Calculated properties

Ti2P2O9 [P21/c] was studied in DFT (PBEsol) (remark: doubtful), where its hole mass (harmonic mean over directions) equals 7.002 m_e.